rev-vdW-DF2 run on elementary step CH3C(N)(O)N* + * → CH3C(N)N* + O* on Cu(111) finished: transition-state C–O bond length for the bond being broken = 1.76 Å, magnitude of the imaginary frequency at the transition state in the rigid-slab approximation = 381 cm^-1, Bader charge on the adsorbate in the transition state (net) = -1.96 e, zero-point energy contribution to the forward activation barrier = -0.03 eV
r2SCAN+rVV10 run on wurtzite-structure AlN containing 12.5 at.% calcium and 12.5 at.% tin relative to total cations, stress-free, Al36Ca6Sn6N48 SQS supercell, one configuration finished: mass per unit volume = 3.847 g cm⁻³, effective polar optical phonon frequency in the plane normal to c = 583 cm^-1, effective polar phonon frequency for E ∥ c = 533 cm^-1
r2SCAN on r2SCAN+rVV10 geometries run on clean (111) surface of iridium, surface Ir atom (bonded to 9 Ir, and to Ga of the adsorbate; level with the adsorbate-free surface's top heavy atom) beside intact adsorbed GaCl3, at a coverage of 0.98/nm² (remark: at best metastable, as a reacted form is lower) finished: Bader effective charge of iridium in the ground state = -0.30 e, Bader charge on core-ionised Ir, counting the hole's positive charge = -0.45 e
r²SCAN run on Ga2O3 with an amorphous structure, O atom (bonded to 3 Ga; 2.58 Å from the defect) at an O vacancy holding two H (charge 0; as two H on metals; the missing O was bonded to 3 Ga; nearest metals Ga at 1.6 Å, Ga at 1.8 Å, Ga at 2.7 Å, Ga at 2.8 Å and Ga at 3.4 Å) (remark: such values missed their lab check; a learned potential made the glass) finished: ¹⁷O quadrupolar coupling constant C_Q = 6.75 MHz, ηQ = 0.29
CCSD(T)//ωB97X-D3(BJ) run on vapor-phase elimination of atomic Cl from CuCl(C2H4) to give Cu(C2H4) (remark: not checked against measurements) finished: D_0 = 5.27 eV
ωB97X-D3(BJ) run on gaseous RhI3⁺, doublet, rearranged, cation of: rhodium triiodide (remark: a ground state's spin is unsure) finished: minimum interatomic separation between Rh and I = 2.444 Å
r2SCAN with HSE06 band edges run on t-zirconium oxide, Si_Zr, growth conditions chosen to minimise the dopant's formation energy, chemical potentials of -7.19 eV (Si) and -8.96 eV (Zr) referenced to the elements (remark: not checked against measurements) finished: formation energy (charge +3, Fermi level at VBM) = -2.72 eV, formation energy (charge 0, Fermi level at VBM) = 1.39 eV, formation energy (charge -1, Fermi level at VBM) = 8.04 eV, formation energy (charge -2, Fermi level at VBM) = 13.29 eV, formation energy with the Fermi level at midgap = 1.39 eV
PBE0-D3(BJ)//ωB97X-D3(BJ) run on gas-phase dissociative electron attachment e⁻ + Ga(dmae) → Ga + dmae⁻, dmae: 2-dimethylaminoethoxo (remark: not checked against measurements) finished: reaction threshold energy from thermochemistry at 0 K = 2.64 eV
ωB97M-V//ωB97X-D3(BJ) run on electron-attachment-induced fragmentation of vapor-phase NiFCl into NiF⁻ and neutral Cl (remark: not checked against measurements; a ground state's spin is unsure; an electronic state is unsure) finished: reaction threshold energy from thermochemistry at 0 K = 2.70 eV
optB88-vdW//rev-vdW-DF2 run on Rh2Si (Pnma), (102)-oriented surface, outer planes as cut: Rh/Rh/Rh/Rh at depths of 0.0/0.1/0.3/0.7 Å, axes: 5.5 × 3.9 × 7.4 Å (remark: not checked against measurements) finished: surface energy per unit area (at mid-range chemical potentials) = 2.40 J m-2
RPBE//rev-vdW-DF2 run on CH2COH on the (111) surface of rhodium (remark: the same calculation in rev-vdW-DF2 missed its lab check) finished: reaction energy to form it from the gases CH4, H2O and H2 = 2.97 eV
transition-state theory on HSE06-D3(BJ)//r2SCAN+rVV10 run on bare anatase TiO2(101), reaction HfCl4 → HfCl3* + Cl* (dissociative adsorption), 1.16 nm² cell (remark: r2SCAN+rVV10 missed its lab check on barriers; a higher saddle may lie on the way) finished: log k (base 10, s⁻¹) referenced to the adsorbed state, T = 100 °C = -0.2, log k (base 10, s⁻¹) referenced to the adsorbed state, T = 200 °C = 2.7, log k (base 10, s⁻¹) referenced to the adsorbed state, T = 300 °C = 4.6, log k (base 10, s⁻¹) referenced to the adsorbed state, T = 400 °C = 6.0
r2SCAN+rVV10 run on wurtzite-structure GaN containing 2.08 at.% lithium and 4.17 at.% zirconium relative to total cations, stress-free, Ga45Zr2LiN48 SQS supercell, one configuration finished: mean Born effective charge of N, ⊥ c = -2.66 e, mean c-axis Born effective charge of N = -2.81 e
HSE06 + transition-state theory with r2SCAN prefactors run on an O vacancy in amorphous InGaZnO4, mean over samples (remark: a learned potential made the glass; not checked against measurements) finished: effective activation energy of defect diffusion, charge state +2, 100 to 400 °C = 1.38 eV
transition-state theory on ωB97M-V//r2SCAN+rVV10 run on amorphous Al2O3 surface with an OH density of 7.2 nm⁻², reaction C4H10O3P* + H* → C4H10 + HO3P* at a full inhibitor layer of butylphosphonic acid (bound by BuPO3H2 + OH* → PC4H10O3* + H2O; 5.4 per nm²), simulation cell cross-section 1.11 nm² (remark: r2SCAN+rVV10 missed its lab check on layers' densities and losses; a higher saddle may lie on the way; one patch of a glass that a learned potential made; other bonds change too; the loss may only thin the layer; the slab has a lower form; with estimated vibrations) finished: log10 of the net rate per site in s⁻¹ at 150 °C, ignoring competing reactions = -26.2, log10 of the net rate per site in s⁻¹ at 250 °C, ignoring competing reactions = -18.7, log10 of the net rate per site in s⁻¹ at 350 °C, ignoring competing reactions = -13.6, log10 of the net rate per site in s⁻¹ at 450 °C, ignoring competing reactions = -9.9
ωB97M-V//ωB97X-D3(BJ) run on gaseous AlH3(thf), name: trihydrido(tetrahydrofuran)aluminium finished: E(cation//cation) − E(cation//neutral) = -1.26 eV